DFT (r2SCAN) gives C15 ZrCo2 (uniaxial strain ∥ [001]: +1.6%, transverse dimensions constant) a computed energy band gap of 0.00 eV.
DFT (PBEsol) gives Hf6Nb2MoIn3 in No. 65 a compression modulus of 123 GPa.